Calculated properties

When amorphous Co–Cr–B alloy (51 at.% Co, 34 at.% Cr and 15 at.% B) is calculated with DFT-r2SCAN (remark: a learned potential made the glass), the harmonic heat capacity (100 K) is 0.231 J/(g K), the harmonic heat capacity (150 K) is 0.328 J/(g K), the harmonic heat capacity (200 K) is 0.385 J/(g K), the harmonic heat capacity (250 K) is 0.419 J/(g K), the harmonic heat capacity (300 K) is 0.441 J/(g K) and the harmonic heat capacity (400 K) is 0.466 J/(g K).
We ran DFT-r2SCAN on amorphous Fe–Co–Ta alloy (76 at.% Fe, 13 at.% Co and 11 at.% Ta) (remark: a learned potential made the glass; some cells are partly ordered) and found that its harmonic heat capacity (100 K) is 0.203 J/(g K), its harmonic heat capacity (150 K) is 0.269 J/(g K), its harmonic heat capacity (200 K) is 0.302 J/(g K), its harmonic heat capacity (250 K) is 0.320 J/(g K), its harmonic heat capacity (300 K) is 0.330 J/(g K) and its harmonic heat capacity (400 K) is 0.341 J/(g K).